Ni7RuSi4 (P-3m1, #164), at 5 GPa by DFT-PBE → lattice constant a 3.896 Å, lattice constant c 10.08 Å, density 7.822 g/cm³, mean distance to the nearest neighbour 2.327 Å, mean distance from the Ru site to its 14 nearest neighbours 2.614 Å
Nb2PbBaO6 (P4/mmm, #123), at 10 GPa by DFT (r2SCAN) → lattice constant a 4.013 Å, lattice constant c 8.034 Å, density 8.039 g/cm³, mean distance to the nearest neighbour 2.171 Å, mean distance from the Pb site to its 12 nearest neighbours 2.830 Å
Si3C2Ge (Imm2, #44) by DFT-PBEsol → lattice constant a 3.124 Å, lattice constant b 10.25 Å, lattice constant c 4.842 Å, density 3.876 g/cm³, mean distance to the nearest neighbour 1.983 Å, shortest distance from Ge to its first shell of neighbours 2.349 Å
NbLuBa2O6 (Fm-3m, #225) by DFT (LDA) → lattice constant a 8.269 Å, density 7.502 g/cm³, mean distance to the nearest neighbour 2.187 Å